First-principles data

When Ni₄Co₂₅ in I4̄3m, no. 217 is calculated with DFT (r2SCAN), the mean atomic volume is 11 Å³ per atom.
We ran DFT (r2SCAN) on Be₅Pd in F4̄3m, no. 216 and found that its Re(ε) at 633 nm is 7.2 and its imaginary permittivity ε″ at 633 nm is 24.
When Am₂KCs₂Si₄O₁₄ in Cmmm, no. 65 is calculated with DFT (r2SCAN), the EFG tensor eigenvalue V_zz for Cs is -4.81 ×10²¹ V/m², the quadrupole asymmetry parameter for cesium is 0.14, the magnitude of e²qQ/h at the Cs site is 0.399 MHz, the highest pure quadrupole resonance frequency of cesium is 0.085 MHz, the EFG tensor eigenvalue V_zz for K is 1.08 ×10²¹ V/m² and the quadrupole asymmetry parameter for potassium is 0.85.
We ran r²SCAN+rVV10 on Ba4ZnBi4 in P42/nmc and found that its average Ba Bader charge is 1.27 e, its average Zn Bader charge is 0.03 e and its average Bi Bader charge is -1.28 e.
When AgRhBaSb₂ in P4/nmm, no. 129 is calculated with r²SCAN+rVV10, the C_abs/V of a small sphere in water (400–700 nm) is 21 μm²/μm³ and the C_abs/V of a small sphere in water (700–1350 nm) is 11 μm²/μm³.
We ran DFT (r2SCAN) on CuV2Se4 in Fd-3m and found that its spontaneous magnetization is 0.26 T and its electron spin polarisation at ε_F is 80 %.
We ran DFT (r2SCAN) on PdNb₂Ta₂ in Fmmm, no. 69 and found that its C_abs/V of a small sphere in water (400–700 nm) is 14 μm²/μm³ and its C_abs/V of a small sphere in water (700–1350 nm) is 3.7 μm²/μm³.
When Al₂GaPtLa in I4mm, no. 107 is calculated with DFT (r2SCAN), the free-carrier plasma frequency is 4.37 eV, the root-mean-square Fermi velocity is 5.46 ×10⁵ m/s, the interconnect figure of merit ρλ is 15.2 ×10⁻¹⁶ Ω m², the ħω_p,min is 3.53 eV, the largest principal plasma frequency is 4.73 eV and the ρλ product along the best axis is 13.3 ×10⁻¹⁶ Ω m².
When CdAtBr in P2₁/m, no. 11 is calculated with r²SCAN+SOC, the SOC-induced valence-band spin splitting is 0.00 meV, the valence-band spin-splitting constant is 0.00 eV Å, the SOC-induced conduction-band spin splitting is 0.00 meV and the conduction band spin splitting parameter α_c is 0.00 eV Å.
We ran r²SCAN+rVV10 on C8H8N2S2 in P21/c and found that its electron mass 11° off the [101̄] direction is 2.0 m_0, its effective mass of electrons along the crystallographic b axis is 8.5 m_0 and its m_e* at 26° from the (100) plane normal is 30 m_0.
When SrPr2Sc2O7 in I4/mmm is calculated with DFT (r2SCAN), the modulus of rigidity is 73.9 GPa, the tensile modulus is 191 GPa, the Poisson ratio is 0.29, the crystallographic density D_x is 5.63 g/cm³, the bulk modulus −V(∂P/∂V) is 151 GPa and the universal anisotropic index is 0.10.
When KI₂F₁₂H in I4/mcm, no. 140 is calculated with DFT (r2SCAN), the nearest-neighbour bond length d(H–F) is 1.14 Å, the nearest-neighbour bond length d(I–F) is 1.86 Å and the nearest-neighbour bond length d(K–F) is 2.67 Å.
We ran r²SCAN+U on Ni₂Fe₃NbP₆O₂₄ in R3, no. 146 and found that its average Ni Bader charge is 1.46 e, its average Fe Bader charge is 2.07 e, its average Nb Bader charge is 2.98 e, its average P Bader charge is 3.90 e and its average O Bader charge is -1.48 e.
We ran r²SCAN shifted to the HSE06 gap on Be₂RaP₂ in I4/mmm, no. 139 and found that its calculated offset of the absorption onset above the band gap is 0.21 eV, its absorption threshold for vertical transitions at α = 10 μm⁻¹ is 2.83 eV, its direct absorption coefficient at 589 nm is 3.3 per μm and its theoretical maximum power conversion efficiency of a 0.5 μm thick solar cell from direct absorption is 24.9 %.
We ran DFT (r2SCAN) on Lu₅Ge₃O in P6₃/mcm, no. 193 and found that its average Lu Bader charge is 1.55 e, its average Ge Bader charge is -2.08 e and its average O Bader charge is -1.50 e.
We ran DFT (r2SCAN) on ScTa5C6 in C2/m and found that its DOS(E_F) (with SOC) is 0.26 per eV per atom and its cohesive energy including spin-orbit coupling is 8.05 eV per atom.
When InPbCl₃ in R3̄, no. 148 is calculated with r²SCAN+rVV10, the effective mass of holes in the a–b plane is 4.8 m_0 and the hole eff. mass (c direction) is 2.4 m_0.
We ran DFT (r2SCAN) on CoNdSi₂ in Cmcm, no. 63 and found that its C_abs/V of a small sphere in water (400–700 nm) is 15 μm²/μm³ and its C_abs/V of a small sphere in water (700–1350 nm) is 8.3 μm²/μm³.
When TlBi2Cl7 in P-1 is calculated with r²SCAN+rVV10, the bulk modulus B is 20 GPa.
When ordered In₀.₃Ga₀.₇ in C2/m, no. 12 is calculated with DFT (r2SCAN), the interband contribution to ε_2 at 3 eV is 5.9 and the interband contribution to ε_2 at 5 eV is 1.8.
We ran DFT (r2SCAN) on CaZrO₃ (calcium zirconate) in Cmcm, no. 63 and found that its C11 is 381 GPa, its C12 is 59.1 GPa, its C13 is 47.3 GPa, its C22 is 222 GPa, its C23 is 112 GPa and its C33 is 301 GPa.
When Al₂Pt₂ZrMg in P3̄m1, no. 164 is calculated with DFT (r2SCAN), the formation energy is -1.0 eV per atom.
We ran DFT (r2SCAN) on Zn₈Nb₃Hf in P3m1, no. 156 and found that its mean atomic volume is 15 Å³ per atom.
When In₄Mg₂Sr in I4/mmm, no. 139 is calculated with DFT (r2SCAN), the C11 is 50.6 GPa, the C12 is 44.8 GPa, the C13 is 28.7 GPa, the C33 is 68.2 GPa, the C44 is 15.7 GPa and the C66 is 15.5 GPa.